With PBE0-D3(BJ) on r²SCAN+rVV10 geometries, we obtain for the reaction Si-Si + H2S → Si-SH + H-Si of one molecule with one Si-Si bond in hydrogenated amorphous silicon carbide (SiC:H) with 42% H (modelled as Si40C44H60) (at one 2.21 Å bond picked for a low transition state, with the attacked Si bonded to 1 H, 2 C and 1 Si, and the leaving Si to 3 C and 1 Si at angles of 88°, 100° and 115° to the bond) (remark: barely checked against measurements; the glass is a bond-switching model; other bonds change too; probably about 0.2 eV too low, to judge by coupled cluster on molecules; the attacked bond doesn't fully break) a ΔE‡ (relative to the separated gas molecule and glass) of 1.04 eV and an ETS − E(lowest state of the molecule beside the bond) of 1.13 eV. With HSE06 hybrid DFT, we obtain for a substitutional mercury impurity at the tin site in rutile tin(IV) oxide (space group P42/mnm) (charge +1, spin 1/2, about C2h symmetry, nucleus: Sn with 6 O at 2.04 to 2.13 Å, 3.88 Å from the atom with the most spin, mean of 2 alike) a spin density integrated over the atom's Voronoi cell of 0.000 electrons, a s-projected spin magnetization within the atom's PAW sphere of -0.001 electrons and a Nd↑ − Nd↓ in the atom's PAW sphere of 0.001 electrons. Calculations on the etch step (*GeH)(*Si)2Si(OH) + HF(g) → (*GeH)(*Si)SiF(OH) + *SiH (HF breaking the Si-Si back bond) on Si0.5Ge0.5(100) with an Si-OH and an Ge-H end to every dimer, on alternate sides of the row (r(Si–O) 1.66 Å, r(Si–Si) 2.35 and 2.37 Å, r(Si–Ge) 2.47 Å in the initial state, 1.22 nm² cell) with ωB97M-V//r²SCAN+rVV10 (remark: not checked against measurements; one random arrangement of the alloy) yield an adsorption energy E_ads prior to reaction, with negative values for exothermic adsorption of -0.65 eV and a reaction energy from the separated reactants to the product of -1.10 eV. Calculations on a complex of a substitutional nitrogen impurity at the oxygen site and a lithium interstitial in quartz (silicon(IV) oxide) (space group P3221) (charge -1, spin 1/2, about C1 symmetry, nucleus: Si with 4 O at 1.66 to 1.74 Å, with the most spin) with r²SCAN on HSE06 geometries (remark: this charge is never the stable one) yield a spin density integrated over the atom's Voronoi cell of 0.496 electrons. Calculations on a wurtzite AlN(0001) thin-film capacitor with its top and bottom V(111) electrodes shorted together (8-cation-layer monodomain film, abrupt interfaces, body-centered cubic vanadium strained to match) with LDA on r²SCAN+rVV10 geometries (remark: the same calculation in HSE06 missed its lab check; an electrode reconstructed) yield an n-type Schottky barrier with polarisation pointing away from the interface of 2.32 eV, an n-type SBH (polarization into the interface) of 2.02 eV, a hole SBH at the interface on the tail side of the polarization vector of 1.99 eV and a φBp at the interface where P points from the film into the electrode of 2.29 eV. Calculations on the gas-phase dissociation Ti(GeH3)(NMe2)3 → Ti(NMe2)3 + GeH3 with ωB97M-V//ωB97X-D3(BJ) (remark: not checked against measurements) yield a bond dissociation energy (BDE) at 0 K of 2.37 eV. Calculations on P42/nmc-phase Hf0.5Zr0.5O2 with 3.12% Sr cation substitution, charge-compensated by vacancies on 1.56% of O sites, plus uncompensated vacancies on another 3.12% of O sites (cell and ions relaxed to zero stress, single Zr16Hf15SrO61 SQS cell) with r²SCAN+rVV10 (remark: the tetragonal cell is distorted, and is tetragonal only on average) yield a density (ρ) of 8.085 g/cm³ and an effective polar phonon frequency ω_eff of 248 cm-1. Calculations on vacancy-assisted tantalum migration in cubic rhodium aluminide (space group Pm-3m) (Rh-site substitutional–vacancy pair, vacancy also on the Rh site) with r2SCAN meta-GGA yield a Bader charge of Ta in the lowest-energy configuration of -0.62 e, a magnetic moment of Ta in the lowest-energy state of 1.08 μB, a ΔV_rel (ground state) of 3.2 Å3, a shortest Ta-Al distance in the lowest-energy state of 2.66 angstrom and a shortest Ta-Rh distance in the lowest-energy state of 2.97 angstrom. Calculations on an ordered monolayer of the amine C8H19N (R-NH2 → RNH2*, R = octyl) on clean Ti(0001) single-crystal surface (4.49 molecules/nm², 1 per cell) with rev-vdW-DF2 (remark: this kind of calculation missed its lab check; r2SCAN+rVV10's magnetism here may be an artefact; without spin, though the layer may be magnetic) yield a coating thickness t (highest atom of the surface before coating to highest atom of the monolayer, H ignored) of 10.8 angstrom. With ωB97M-V/SMD//B3LYP-D4, we obtain for the aqueous cleavage of the Si-Si bond of SiH(NH2)2-SiH3 (a cluster model of silicon-rich nitride) by HF (3 further explicit waters, etchant at 1 mol/L, associative path) (remark: this method missed its lab check) a Gibbs energy of the fourth transition state relative to the separated reactants (Si-Si breaks, 25 °C) of -21.1 kJ/mol, an Int4 free energy relative to the separate reactants at 25 °C (bond broken, new group on the centre) of -49.6 kJ mol⁻¹, a ΔG(TS5) vs. separated reactants (H transfer, 25 °C) of -43.7 kJ mol⁻¹ and a ΔG of the product complex vs. separated reactants (25 °C) of -181.7 kJ mol⁻¹. With DFT (PBEsol), we obtain for interfacial diffusion of O at the Ru(0001)/TiN(111) coincidence interface with Ti-terminated TiN (16:13 coincidence cell, rotation angle 13.9°, TiN strained by 0.3% and 0.3%) (remark: the same calculation in r2SCAN missed its lab check; an idealized interface) a segregation energy relative to the most stable site in bulk Ru (negative = favourable) of -3.73 eV. Calculations on the reaction Ti(NMe2)3* + F* → Ti vacancy + TiF(NMe2)3(g) at a top Ti atom (originally bonded to 4 O and 2 F) on fluorinated anatase TiO2(101), with 10.3 F per nm² (1.16 nm² cell) with HSE06-D3(BJ)//r²SCAN+rVV10 (remark: not checked against measurements; a state may be metastable) yield an energy change on desorption of the etch product of 3.14 eV. With HSE06 band edges on the r²SCAN+rVV10 line-up, we obtain for a short-circuited Cu(001)/PbTiO3(001)/Cu(001) capacitor with a tetragonal P4mm film (16 cation layers, TiO2 below, PbO above, fcc Cu lattice-matched to the film, abrupt interfaces, monodomain, polarization oriented toward the top interface) (remark: this method missed its lab check; the electrode is strained by up to 8.7%; a band edge is near the Fermi level in r2SCAN+rVV10, so carriers may spill into the film) an n-type Schottky barrier with polarisation pointing away from the interface of 1.47 eV, an n-type SBH (polarization into the interface) of 0.72 eV, a hole SBH at the interface on the tail side of the polarization vector of 1.45 eV and a φBp at the interface where P points from the film into the electrode of 2.20 eV. Calculations on the reaction Zr* + 4 F* + CO(g) → ZrF4(CO)(g) at the added Zr atom (originally bonded to 6 F) on β-ZrF4(100) with one added ZrF4 unit (1.54 nm² cell) with ωB97M-V//r²SCAN+rVV10 (remark: not checked against measurements) yield an overall reaction energy per removed atom of 1.75 eV. Calculations on H2O2-mediated In–O bond scission in the In2O3 model cluster InCl2(H2O)-OIn(OH)2(H2O) in water without cleavage of the etchant's O–O bond (3 extra explicit H2O, [etchant] = 1 M, incoming ligand coordinates to the metal first) with ωB97M-V/SMD//B3LYP-D4 (remark: this method missed its lab check; the change with temperature is unreliable; the metal has fewer neighbors than in many solids, so may react far more easily than its film; the metal may hold too few waters; ωB97M-V's barriers on metals are below measured ones; forms with a further bridge, which can be much lower, were left out) yield a Δ‡G at 80 °C (greatest increase from the reactants or any preceding local minimum) of 38.9 kJ mol⁻¹ and a log10 of the Eyring rate constant per bond (s⁻¹) at 80 °C and 1 M etchant of 7.1. Calculations on H2 on TaSi2(10-12) with Si termination and an H precoverage of 15.7 per nm² (slab cell with a surface area of 1.53 nm²) with RPBE//rev-vdW-DF2 (remark: the same calculation in rev-vdW-DF2 missed its lab check on clean surfaces; the surface itself rearranges; the layer rearranges into a lower form than its reference; the search may have missed a lower arrangement of the layer) yield an adsorbate binding energy (negative = attractive) of 0.02 eV and an adsorption energy penalty vs. the clean surface (positive = weaker binding) of 0.01 eV.